Calculated properties

| compound | symmetry | theory | result |
|---|---|---|---|
| Cs2PtO2 | I4/mmm | r²SCAN+rVV10 shifted to the HSE06 gap | static index of refraction (electronic only) 1.94; ion-clamped dielectric constant 3.75; index of refraction at 589 nm 2.01; birefringence in the long-wavelength limit 0.354; birefringence Δn at 589 nm 0.429; Abbe number 15 |
| Li3YBr4Cl2 | C2 | r²SCAN+rVV10 | energy separation ΔE to the next valence band 0.24 eV |